crystal  case  theory  remark  0 K thermochemical threshold energy [eV]
gas-phase dissociative electron attachment e⁻ + GaMe3(thf) → GaMe2(thf) + CH3⁻  thf: tetrahydrofuran  PBE0-D3(BJ)//ωB97X-D3(BJ)  not checked against measurements  3.35
gas-phase dissociative electron attachment e⁻ + Co(C2Me2)(CO)2(NO) → Co(C2Me2)(CO)2⁻ + NO  C2Me2: 2-butyne  B2GP-PLYP-D3(BJ)//ωB97X-D3(BJ)  not checked against measurements; the double hybrid and the other functionals disagree  -3.10
gas-phase dissociative ionization e⁻ + Te(NH2)(NHtBu) → Te(NHtBu)⁺ + NH2 + 2 e⁻  -  PBE0-D3(BJ)//ωB97X-D3(BJ)  not checked against measurements; a ground state's spin is unsure  9.64
gas-phase dissociative ionization e⁻ + TiEt4 → TiEt3 + C2H5⁺ + 2 e⁻  -  PBE0-D3(BJ)//ωB97X-D3(BJ)  not checked against measurements  10.62
the gas-phase dissociative ionization e⁻ + MoF5(hmds) → MoF4(hmds) + F⁺ + 2 e⁻  hmds: bis(trimethylsilyl)amido  B2GP-PLYP-D3(BJ)//ωB97X-D3(BJ)  not checked against measurements  20.81
gas-phase dissociative electron attachment e⁻ + LaCp2H → LaCp2 + H⁻  -  PBE0-D3(BJ)//ωB97X-D3(BJ)  not checked against measurements  2.18
dissociative electron ionisation of isolated ScCl2(NiPr2) (products: ScCl2, rearranged NiPr2⁺, 2 e⁻)  -  PBE0-D3(BJ)//ωB97X-D3(BJ)  not checked against measurements  8.65
gas-phase dissociative ionization e⁻ + GeH3(SMe) → GeH3 + SMe⁺ (rearranged) + 2 e⁻  -  r2SCAN-D4//ωB97X-D3(BJ)  not checked against measurements  11.00
gas-phase dissociative electron attachment e⁻ + W(CO)4(NCMe) → W(CO)4⁻ + MeCN  NCMe: acetonitrile  ωB97M-V//ωB97X-D3(BJ)  not checked against measurements  -0.19
gas-phase dissociative ionization e⁻ + Sn(tBu)(NMe2)3 → Sn(tBu)(NMe2)2 + NMe2⁺ (rearranged) + 2 e⁻  -  r2SCAN-D4//ωB97X-D3(BJ)  not checked against measurements  8.01
gas-phase dissociative ionization e⁻ + SbCl2(NHtBu) → SbCl2⁺ + NHtBu + 2 e⁻  -  CCSD(T)//ωB97X-D3(BJ)  not checked against measurements  11.04
the gas-phase dissociative ionization e⁻ + Co(MeCp)(chd) → Co(MeCp) + chd⁺ + 2 e⁻  chd: 1,3-cyclohexadiene  B2GP-PLYP-D3(BJ)//ωB97X-D3(BJ)  not checked against measurements; the double hybrid and the other functionals disagree  11.68
gas-phase dissociative electron attachment e⁻ + As(NH2)(NHtBu)2 → As(NH2)(NHtBu)⁻ + NHtBu  -  PBE0-D3(BJ)//ωB97X-D3(BJ)  not checked against measurements  1.99
the gas-phase dissociative ionization e⁻ + AlCl2(iPr-amd) → AlCl2⁺ + iPr-amd + 2 e⁻  iPr-amd: N,N'-diisopropylacetamidinato  ωB97M-V//ωB97X-D3(BJ)  not checked against measurements  13.25
gas-phase dissociative ionization e⁻ + Fe(CO)4(PMe3) → Fe(CO)3(PMe3) + CO⁺ + 2 e⁻  -  B2GP-PLYP-D3(BJ)//ωB97X-D3(BJ)  not checked against measurements; the double hybrid and the other functionals disagree; a ground state's spin is unsure; spin-contaminated  18.07
gas-phase dissociative ionization e⁻ + P(OH)(OiPr)2 → P(OH)(OiPr)⁺ + OiPr + 2 e⁻  -  PBE0-D3(BJ)//ωB97X-D3(BJ)  not checked against measurements  10.42
gas-phase dissociative ionization e⁻ + Co(vtms)(CO)2(NO) → Co(vtms)(CO)2⁺ + NO + 2 e⁻  vtms: vinyltrimethylsilane  B2GP-PLYP-D3(BJ)//ωB97X-D3(BJ)  not checked against measurements  7.84
gas-phase DEA pathway of Ru(CO)3(NH3) with Ru(CO)3⁻ as the ionic fragment and NH3 as the neutral fragment  -  CCSD(T)//ωB97X-D3(BJ)  not checked against measurements; some of this molecule's thresholds have a large triples correction  -0.29
gas-phase dissociative ionization e⁻ + Co(CO)(NO)(py) → Co(NO)(py)⁺ (rearranged) + CO + 2 e⁻  py: pyridine  r2SCAN-D4//ωB97X-D3(BJ)  not checked against measurements; a ground state's spin is unsure  7.75
the gas-phase dissociative ionization e⁻ + GeMe(OMe)2 → GeMe(OMe) + OCH3⁺ (rearranged) + 2 e⁻  -  CCSD(T)//ωB97X-D3(BJ)  not checked against measurements  9.34
gas-phase dissociative ionization e⁻ + ScCl3(PMe3) → ScCl2(PMe3) + Cl⁺ + 2 e⁻  -  ωB97M-V//ωB97X-D3(BJ)  not checked against measurements  18.33
the gas-phase ion-pair formation e⁻ + FeCpEt(CO)2 → FeCp(CO)2⁻ + C2H5⁺ + e⁻  -  ωB97M-V//ωB97X-D3(BJ)  not checked against measurements; the double hybrid and the other functionals disagree  8.64
gas-phase ion-pair formation e⁻ + Hf(vinyl)(NMe2)3 → Hf(vinyl)(NMe2)2⁺ + NMe2⁻ + e⁻  -  B2GP-PLYP-D3(BJ)//ωB97X-D3(BJ)  not checked against measurements  9.16
gas-phase dissociative ionization e⁻ + ScH(iPr)2 → Sc(iPr)2⁺ (rearranged) + H + 2 e⁻  -  ωB97M-V//ωB97X-D3(BJ)  not checked against measurements  8.06
gas-phase dissociative electron attachment e⁻ + As(OH)(OiPr)2 → As(OiPr)2 + OH⁻  -  r2SCAN-D4//ωB97X-D3(BJ)  not checked against measurements  2.15
gas-phase DEA pathway of MoCl5(NiPr2) with MoCl5⁻ as the ionic fragment and NiPr2 as the neutral fragment  -  B2GP-PLYP-D3(BJ)//ωB97X-D3(BJ)  not checked against measurements  -2.80
gas-phase ion-pair formation e⁻ + SeMe(OtBu) → SeMe⁻ + OtBu⁺ (rearranged) + e⁻  -  r2SCAN-D4//ωB97X-D3(BJ)  not checked against measurements  6.41
gas-phase dissociative ionization e⁻ + RuH(iPr-amd)(CO)2 → RuH(iPr-amd)(CO)⁺ + CO + 2 e⁻  iPr-amd: N,N'-diisopropylacetamidinato  B2GP-PLYP-D3(BJ)//ωB97X-D3(BJ)  not checked against measurements  9.02
formation of the Mg(NiPr2)⁺/Cl⁻ ion pair (cation rearranged) in electron collisions with free MgCl(NiPr2) molecules  -  PBE0-D3(BJ)//ωB97X-D3(BJ)  not checked against measurements  7.80
gas-phase dissociative electron attachment e⁻ + RuH(hfac)(CO)2 → RuH(CO)2 + hfac⁻  hfac: hexafluoroacetylacetonato  r2SCAN-D4//ωB97X-D3(BJ)  not checked against measurements  0.89
the gas-phase ion-pair formation e⁻ + AlCl2(hmds) → AlCl(hmds)⁺ (rearranged) + Cl⁻ + e⁻  hmds: bis(trimethylsilyl)amido  PBE0-D3(BJ)//ωB97X-D3(BJ)  not checked against measurements  7.44
the gas-phase dissociative ionization e⁻ + CrO2H(NMe2) → Cr(O)H(NMe2) + O⁺ + 2 e⁻  -  ωB97M-V//ωB97X-D3(BJ)  not checked against measurements; unsure, as CCSD(T) disagrees; the double hybrid and the other functionals disagree  18.62